Simulation summary

AlCo (space group Pm3̄m), freestanding 0.41 nm thick membrane with (111) surface orientation, made, 5 atomic layers thick, Al-terminated top and bottom, current in the [101̄] direction at 300 K / r2SCAN on rescaled PBEsol geometries (remark: not checked against measurements) / ballistic conductance per width G/W at -0.2 eV relative to the Fermi level 5.43 G₀/nm / ballistic conductance per width G/W at -0.1 eV relative to the Fermi level 5.71 G₀/nm / ballistic conductance per width G/W at +0.1 eV relative to the Fermi level 3.14 G₀/nm / ballistic conductance per width G/W at +0.2 eV relative to the Fermi level 3.49 G₀/nm
reaction Pt(MeCp)(CH3)3(g) + SiH3N(CH3)2(g) → PtSi(s) + cyclo[C(CH2)CHCHCHCH](g) + CH3NCH2(g) + 3/2 C2H4(g) + 4 H2(g) / r2SCAN+rVV10//rev-vdW-DF2 (remark: this method missed its lab check, putting depositions too far uphill) / ZPE-uncorrected reaction energy (electronic energies only) 2.06 eV / reaction free energy at 200 °C with each gas at 1 bar -1.95 eV / reaction free energy at 300 °C with each gas at 1 bar -2.63 eV / reaction free energy at 400 °C with each gas at 1 bar -3.32 eV
MgO bulk (space group Fm-3m), etch reaction MgO(s) + 2 HCl(g) + TMEDA(g) → MgCl2(TMEDA)(g) + H2O(g) (TMEDA = tetramethylethylenediamine) / RPBE//r2SCAN+rVV10 (remark: only r2SCAN+rVV10 has a lab check's verdict) / overall reaction energy, normalised to the number of atoms removed -1.08 eV
SiO₂/Si₀.₇₅Ge₀.₂₅(001) strained to Si, Si dangling bond (backed by two Si and one Ge, a model of the Pb1 centre) near the interface, 1.0 Å into the Si0.75Ge0.25 from interface 1, total charge 0, reaction: Si-H + H′2 → Si-H′ + HH′ / HSE06 (remark: one path at one site in one model; this method missed its lab check) / EIS − [E(neutral passivated site) + E(H₂, gas)] 0.17 eV / energy of the activated complex (ref. charge-neutral passivated site alone and free H₂) 2.77 eV / energy of the final configuration relative to an isolated uncharged passivated centre and one H₂ molecule in vacuum 0.02 eV
HfO₂ (space group Pca2₁), Hᵢ–Oᵢ complex, charge 0, spin 1/2, about C1 symmetry, nucleus: Hf with 8 O at 2.09 to 2.58 Å, 2.12 Å from the atom with the most spin / HSE06 (remark: this charge is never the stable one; the electron may be partly the host's own) / atomic spin population (Voronoi partitioning) -0.002 electrons / integrated d spin density inside the atomic PAW sphere -0.002 electrons
gas-phase reaction SnCl3(StBu) → SnCl3 + StBu / ωB97M(2)//PBE0-D3(BJ) (remark: not checked against measurements) / bond-breaking enthalpy at 298 K 283.8 kJ mol⁻¹
aqueous cleavage of the Si-N bond of Si(OPO(OH)2)(OH)2-NHSiH3 (a cluster model of nitride in phosphoric acid) by water, associative pathway in pure water, 3 extra explicit H2O / r2SCAN-D4/SMD//B3LYP-D4 (remark: this method missed its lab check; in ωB97M-V/SMD it lies below a neighboring minimum, so is no barrier from that side) / ΔG of TS2 vs. separated reactants (H transfer, 25 °C) -15.5 kJ mol⁻¹
4H-CSi, La_C, at the 2b Wyckoff position with 4 Si nearest neighbours, average distance 1.88 Å / HSE06 (remark: not checked against measurements) / PL FWHM (300 K, hole capture, initial charge -1) 0.35 eV
gaseous ZrCl3(NEtMe), name: trichloro(ethylmethylamido)zirconium / ωB97X-D3(BJ) / largest angle subtended at Zr by Cl and N 108 degrees
ZnO (P63mc) at a doping level of 1.2×10²¹ cm⁻³ (2.78% substitution of Zn by Sn), periodically repeated neutral dopants, lattice constants fixed at the undoped r2SCAN values, no SOC / LAK on r2SCAN geometries (remark: not checked against measurements) / doping-induced valence band edge shift (aligned at the host cores) -0.011 eV / fraction of spectral weight preserved at the valence band edge 93 % / Sn contribution to the valence band maximum 0.1 %
H-saturated Ge(100)-2×1 (two H per dimer, one on each Ge), gain peak (mostly the umbrella of CH3 bonded to N) in the infrared difference spectrum (after less before, reacting groups only, field normal to the surface, 20 cm-1 line width) of the step Ge-H* + Hf(NMe2)4 → Ge-Hf(NMe2)3* + HNMe2, supercell cross-section 1.3 nm² / r2SCAN+rVV10 (remark: not checked against measurements; this method's intensities are noisy on Si and Ge, and weak ones by twofold or more; the product may have lower forms) / IR intensity gained per cell (single-line equivalent at equal height) 12 km/mol
dissociative (e,2e) reaction of gas-phase SbH₂Cl leading to neutral SbH₂ and the Cl⁺ ion / ωB97M-V//ωB97X-D3(BJ) (remark: not checked against measurements) / 0 K thermochemical threshold energy 16.19 eV
ordered Hf₀.₅Zr₀.₅O₂ (space group Pc), Vac_Hf–Vac_O complex, polar orthorhombic phase, Hf and Zr in alternate (001) planes, charge -1, spin 1/2, on the O site with 2 Hf and 1 Zr at a mean 2.11 Å, about C1 symmetry, nucleus: O with 2 Zr at 2.10 Å, 1 O at 2.22 Å and 1 Hf at 2.70 Å, with the most spin / r2SCAN on HSE06 geometries (remark: this charge is never the stable one) / ¹⁷O quadrupolar coupling constant CQ -10.1 MHz / atomic spin population (Voronoi partitioning) 0.640 electrons
Si(111) with one H bonded to every outermost Si atom, etch step (*Si)SiF3 + F2(g) → *SiF + SiF4(g) (F2 breaking the last Si-Si back bond), 1.15 nm^2 surface supercell / ωB97M-V//r2SCAN+rVV10 (remark: not checked against measurements) / energy of the separated products relative to the separated reactants -7.95 eV
N on O's site in amorphous In-Zn oxide (In:Zn = 1:2), at an O site originally bonded to Zn at 1.88 Å, Zn at 1.92 Å, Zn at 1.94 Å, Zn at 2.12 Å, Fermi level at the conduction band minimum, against ½N2 and ½O2 / r2SCAN (remark: a learned potential made the glass; not checked against measurements, and a related check on crystals missed; one site in one model; in a larger cell the conduction band may take its electrons) / formation energy in charge state -1 4.54 eV
AlMo₃ (space group Pm3̄n) / r2SCAN / formation enthalpy -0.26 eV atom⁻¹
wurtzite ZnO (space group P63mc), Bi on Zn's site, charge +1 / r2SCAN (remark: such values missed their lab check, which had only other elements) / initial-state Zn 2p core-level binding-energy shift relative to the perfect crystal, averaged over 10 atoms 3.3 Å from the defect center 0.56 eV
clean (0001) surface of ruthenium, bis(ethylcyclopentadienyl)ruthenium adsorbed on a full inhibitor layer of acetylacetone (enol) (bound by Hacac → C5H7O2* + ½ H2; 2.5 per nm²), 1.57 nm² surface unit cell, gas-phase pressure of 10 Pa / transition-state theory on rev-vdW-DF2//r2SCAN+rVV10 (remark: not checked against measurements; with estimated vibrations) / log10 of the equilibrium fractional coverage by the intact molecule at 250 °C, ignoring reactions -7.1
Ce-doped polar orthorhombic Hf₀.₅Zr₀.₅O₂ (Pca2₁) with Ce on 6.25% of cation sites, (001) film, -1% biaxial strain, Hf₁₅Zr₁₅Ce₂O₆₄ SQS cell, homogeneous polarization switching via the tetragonal phase / HSE06 on r2SCAN+rVV10 geometries / calculated E_gap (at the transition state) 4.23 eV
gas-phase electron–GeHFCl collision process yielding the GeHCl⁺ fragment ion, a neutral F atom and 2 free electrons / ωB97M-V//ωB97X-D3(BJ) (remark: not checked against measurements) / 0 K thermochemical threshold energy 13.12 eV
an isolated pair of neutral Kr and W atoms, lowest electronic state found, head-on collision, by centre-of-mass energy / scalar-relativistic MP2 (remark: not checked against measurements) / r_min at 300 eV 0.932 Å / r_min at 1000 eV 0.686 Å
gas-phase dissociative ionization e⁻ + Co(NMe2)2 → Co(NMe2)⁺ + NMe2 + 2 e⁻ / ωB97M-V//ωB97X-D3(BJ) (remark: not checked against measurements) / 0 K thermochemical threshold energy 9.59 eV
Hf-alloyed CaTiO₃ perovskite with 7 Hf on the Ti sublattice per 8 formula units, one special quasirandom structure, stress-free, space group P1̄ / r2SCAN+rVV10 (remark: not checked against measurements) / maximum O displacement from the ideal position 0.65 Å
bare beta-Si₃N₄ (0001), band of the scissor of CH2 bonded to C and N (mixed with the antisymmetric deformation of CH3 bonded to C; the higher in wavenumber of 2 such; one mode per cell) at the reacting site after the step Hf(NEtMe)4 → Hf(NEtMe)3* + NEtMe*, supercell cross-section 1.5 nm² / PBEsol (remark: such values missed their lab check in r2SCAN+rVV10; the product may have lower forms) / harmonic vibrational wavenumber ν̃ 1415 1/cm